DFT results

According to r2SCAN, Mg₂Sn₅S₅Se₂ (space group R3m, no. 160) (-0.8% (10-10) biaxial strain) has a density of states within about 0.4 eV of the Fermi energy of 0.051 states/eV per atom, an elastic strain energy of 0.947 meV/atom and a ⟨σ∥⟩ (tension positive) of -0.824 GPa.